Simulation summary

Within r²SCAN+U, FeAsO4 (P-1, triclinic) is found to have a number of electrons in occupied 3d states per Fe atom of 5.6, a normalized first moment of the occupied Fe 3d projected density of states about the VBM of -5.26 eV, a number of electrons in occupied 4s states per As atom of 0.5, a normalized first moment of the occupied As 4s projected density of states about the VBM of -8.63 eV, a number of electrons in occupied 4p states per As atom of 1.1 and a normalized first moment of the occupied As 4p projected density of states about the VBM of -4.64 eV. Within r²SCAN+rVV10, La4ZnTe3 (Cmmm, orthorhombic) is found to have a number of electrons in occupied 5s states per Te atom of 1.6, a tellurium 5s band centre (filled states only, Fermi level at zero) of -11.91 eV, a number of electrons in occupied 5p states per Te atom of 4.4 and a tellurium 5p band centre (filled states only, Fermi level at zero) of -3.65 eV. C4H4BrCuO4PS (P21/c) was studied in r²SCAN+rVV10, where its number of electrons in occupied 3d states per Cu atom equals 9.2, its normalized first moment of the occupied Cu 3d projected density of states about the VBM equals -1.88 eV, its number of electrons in occupied 1s states per H atom equals 0.5, its normalized first moment of the occupied H 1s projected density of states about the VBM equals -7.01 eV, its number of electrons in occupied 2p states per C atom equals 2.8 and its normalized first moment of the occupied C 2p projected density of states about the VBM equals -4.41 eV. Within r²SCAN, Ti8AuSn2 (C2/m, monoclinic) is found to have a number of electrons in occupied 5p states per Sn atom of 3.3 and a tin 5p band centre (filled states only, Fermi level at zero) of -3.02 eV. Within r²SCAN, BaPt2ZnGa (I-4m2, tetragonal) is found to have a number of electrons in occupied 4s states per Ga atom of 1.5, a gallium 4s band centre (filled states only, Fermi level at zero) of -6.44 eV, a number of electrons in occupied 4p states per Ga atom of 2.3 and a gallium 4p band centre (filled states only, Fermi level at zero) of -3.56 eV. Within r²SCAN, Sr2IrAu3Ga4 (P-4m2, tetragonal) is found to have a number of electrons in occupied 4p states per Ga atom of 2.4 and a gallium 4p band centre (filled states only, Fermi level at zero) of -3.16 eV. K6Pd3Br4Cl8 (Amm2) was studied in r²SCAN+rVV10, where its number of electrons in occupied 3p states per K atom equals 6.0, its normalized first moment of the occupied K 3p projected density of states about the VBM equals -12.30 eV, its number of electrons in occupied 4d states per Pd atom equals 8.8, its normalized first moment of the occupied Pd 4d projected density of states about the VBM equals -1.68 eV, its number of electrons in occupied 4p states per Br atom equals 5.5 and its normalized first moment of the occupied Br 4p projected density of states about the VBM equals -1.90 eV. BaRh6Si4 (P-6m2, hexagonal) was studied in r²SCAN, where its number of electrons in occupied 5p states per Ba atom equals 5.9, its barium 5p band centre (filled states only, Fermi level at zero) equals -12.74 eV, its number of electrons in occupied 4d states per Rh atom equals 8.4, its rhodium 4d band centre (filled states only, Fermi level at zero) equals -2.78 eV, its number of electrons in occupied 3p states per Si atom equals 2.7 and its silicon 3p band centre (filled states only, Fermi level at zero) equals -4.18 eV. RbKNa2Te2 (P4mm, tetragonal) was studied in r²SCAN+rVV10, where its number of electrons in occupied 5p states per Te atom equals 5.3 and its normalized first moment of the occupied Te 5p projected density of states about the VBM equals -0.69 eV. LaMgMnGe2 (I-4m2, tetragonal) was studied in r²SCAN, where its number of electrons in occupied 4s states per Ge atom equals 1.5, its germanium 4s band centre (filled states only, Fermi level at zero) equals -9.02 eV, its number of electrons in occupied 4p states per Ge atom equals 3.4 and its germanium 4p band centre (filled states only, Fermi level at zero) equals -2.91 eV. Sc4PdCu2Ag (R-3m, rhombohedral) was studied in r²SCAN, where its number of electrons in occupied 4d states per Ag atom equals 9.7 and its silver 4d band centre (filled states only, Fermi level at zero) equals -5.58 eV. Within r²SCAN, FeCo (P-3m1, trigonal) is found to have a number of electrons in occupied 3d states per Fe atom of 6.7, an iron 3d band centre (filled states only, Fermi level at zero) of -3.19 eV, a number of electrons in occupied 3d states per Co atom of 7.8 and a cobalt 3d band centre (filled states only, Fermi level at zero) of -2.98 eV. SrMgIr2Ga2 (P-3m1) was studied in r²SCAN, where its number of electrons in occupied 5d states per Ir atom equals 8.4, its iridium 5d band centre (filled states only, Fermi level at zero) equals -2.25 eV, its number of electrons in occupied 4s states per Ga atom equals 1.4, its gallium 4s band centre (filled states only, Fermi level at zero) equals -6.61 eV, its number of electrons in occupied 4p states per Ga atom equals 2.5 and its gallium 4p band centre (filled states only, Fermi level at zero) equals -2.87 eV. Within r²SCAN+U, NiRhO4 (Cmmm, orthorhombic) is found to have a number of electrons in occupied 3d states per Ni atom of 8.0, a nickel 3d band centre (filled states only, Fermi level at zero) of -3.57 eV, a number of electrons in occupied 4d states per Rh atom of 6.7, a rhodium 4d band centre (filled states only, Fermi level at zero) of -4.05 eV, a number of electrons in occupied 2p states per O atom of 4.8 and an oxygen 2p band centre (filled states only, Fermi level at zero) of -3.68 eV. Sc2PTe (R-3m, rhombohedral) was studied in r²SCAN, where its number of electrons in occupied 3d states per Sc atom equals 1.9, its scandium 3d band centre (filled states only, Fermi level at zero) equals -2.95 eV, its number of electrons in occupied 3p states per P atom equals 4.1, its phosphorus 3p band centre (filled states only, Fermi level at zero) equals -3.53 eV, its number of electrons in occupied 5s states per Te atom equals 1.7 and its tellurium 5s band centre (filled states only, Fermi level at zero) equals -12.24 eV. Sc5AuGa4 (P4/mmm, tetragonal) was studied in r²SCAN, where its number of electrons in occupied 4p states per Ga atom equals 2.4 and its gallium 4p band centre (filled states only, Fermi level at zero) equals -2.78 eV. Within r²SCAN, LaPt6Ge3Si (P-6m2, hexagonal) is found to have a number of electrons in occupied 4s states per Ge atom of 1.4, a germanium 4s band centre (filled states only, Fermi level at zero) of -9.82 eV, a number of electrons in occupied 4p states per Ge atom of 2.7, a germanium 4p band centre (filled states only, Fermi level at zero) of -4.76 eV, a number of electrons in occupied 3p states per Si atom of 2.9 and a silicon 3p band centre (filled states only, Fermi level at zero) of -5.43 eV. Within r²SCAN, La8AuSn2 (C2/m, monoclinic) is found to have a number of electrons in occupied 5s states per Sn atom of 1.3, a tin 5s band centre (filled states only, Fermi level at zero) of -7.22 eV, a number of electrons in occupied 5p states per Sn atom of 2.8 and a tin 5p band centre (filled states only, Fermi level at zero) of -2.00 eV. K2AgMnBr5 (Cmc2_1, orthorhombic) was studied in r²SCAN+U+rVV10, where its number of electrons in occupied 3p states per K atom equals 6.0, its normalized first moment of the occupied K 3p projected density of states about the VBM equals -12.19 eV, its number of electrons in occupied 4d states per Ag atom equals 9.9, its normalized first moment of the occupied Ag 4d projected density of states about the VBM equals -1.97 eV, its number of electrons in occupied 3d states per Mn atom equals 5.2 and its normalized first moment of the occupied Mn 3d projected density of states about the VBM equals -3.36 eV. Within r²SCAN, Ca8Al2Si (Immm) is found to have a number of electrons in occupied 3p states per Al atom of 3.9, an aluminum 3p band centre (filled states only, Fermi level at zero) of -1.16 eV, a number of electrons in occupied 3p states per Si atom of 4.3 and a silicon 3p band centre (filled states only, Fermi level at zero) of -1.97 eV. Cs2KRh(CN)6 (P21/c) was studied in r²SCAN, where its number of electrons in occupied 5p states per Cs atom equals 6.0, its normalized first moment of the occupied Cs 5p projected density of states about the VBM equals -5.84 eV, its number of electrons in occupied 3p states per K atom equals 6.0, its normalized first moment of the occupied K 3p projected density of states about the VBM equals -10.34 eV, its number of electrons in occupied 4d states per Rh atom equals 7.7 and its normalized first moment of the occupied Rh 4d projected density of states about the VBM equals -2.27 eV. BaNiZr2N4 (Cmcm, orthorhombic) was studied in r²SCAN, where its number of electrons in occupied 2p states per N atom equals 4.3 and its nitrogen 2p band centre (filled states only, Fermi level at zero) equals -3.49 eV. C10H12Br4Cl2CuN2O (P-1) was studied in r²SCAN+rVV10, where its number of electrons in occupied 2p states per C atom equals 2.6, its normalized first moment of the occupied C 2p projected density of states about the VBM equals -5.69 eV, its number of electrons in occupied 2p states per O atom equals 5.0, its normalized first moment of the occupied O 2p projected density of states about the VBM equals -4.55 eV, its number of electrons in occupied 4p states per Br atom equals 5.6 and its normalized first moment of the occupied Br 4p projected density of states about the VBM equals -1.39 eV. Within r²SCAN+rVV10, Rb3Mg2I2Br5 (I4/mmm) is found to have a number of electrons in occupied 4p states per Rb atom of 6.0, a normalized first moment of the occupied Rb 4p projected density of states about the VBM of -9.45 eV, a number of electrons in occupied 5p states per I atom of 5.7, a normalized first moment of the occupied I 5p projected density of states about the VBM of -0.61 eV, a number of electrons in occupied 4p states per Br atom of 5.8 and a normalized first moment of the occupied Br 4p projected density of states about the VBM of -1.72 eV. Within r²SCAN+U, Sr2CrUO6 (P2_1/c, monoclinic) is found to have a number of electrons in occupied 2p states per O atom of 4.9 and a normalized first moment of the occupied O 2p projected density of states about the VBM of -3.06 eV. La3RhSn (Amm2, orthorhombic) was studied in r²SCAN, where its number of electrons in occupied 5s states per Sn atom equals 1.4, its tin 5s band centre (filled states only, Fermi level at zero) equals -6.99 eV, its number of electrons in occupied 5p states per Sn atom equals 3.0 and its tin 5p band centre (filled states only, Fermi level at zero) equals -1.62 eV. Within r²SCAN+rVV10, Na2(NH3)2B12H12 (P-3m1, trigonal) is found to have a number of electrons in occupied 2p states per B atom of 2.4, a normalized first moment of the occupied B 2p projected density of states about the VBM of -2.11 eV, a number of electrons in occupied 2p states per N atom of 4.3, a normalized first moment of the occupied N 2p projected density of states about the VBM of -3.41 eV, a number of electrons in occupied 1s states per H atom of 0.8 and a normalized first moment of the occupied H 1s projected density of states about the VBM of -3.10 eV. Within r²SCAN, La2Pd3Al9 (C2/c, monoclinic) is found to have a number of electrons in occupied 3p states per Al atom of 2.0 and an aluminum 3p band centre (filled states only, Fermi level at zero) of -3.91 eV. SrPdO3 (Pnma, orthorhombic) was studied in r²SCAN, where its number of electrons in occupied 4d states per Pd atom equals 7.9, its normalized first moment of the occupied Pd 4d projected density of states about the VBM equals -3.73 eV, its number of electrons in occupied 2p states per O atom equals 5.0 and its normalized first moment of the occupied O 2p projected density of states about the VBM equals -2.37 eV. Within r²SCAN, Zr2Mn5AlB2 (P4/mbm, tetragonal) is found to have a number of electrons in occupied 2p states per B atom of 2.7 and a boron 2p band centre (filled states only, Fermi level at zero) of -3.56 eV. Y6CuAl2 (P42/mnm) was studied in r²SCAN, where its number of electrons in occupied 4d states per Y atom equals 2.1, its yttrium 4d band centre (filled states only, Fermi level at zero) equals -1.39 eV, its number of electrons in occupied 3d states per Cu atom equals 9.7, its copper 3d band centre (filled states only, Fermi level at zero) equals -3.21 eV, its number of electrons in occupied 3p states per Al atom equals 2.5 and its aluminum 3p band centre (filled states only, Fermi level at zero) equals -1.73 eV. Within r²SCAN, CaZn13 (Fm-3c, cubic) is found to have a number of electrons in occupied 3d states per Zn atom of 10 and a zinc 3d band centre (filled states only, Fermi level at zero) of -8.14 eV.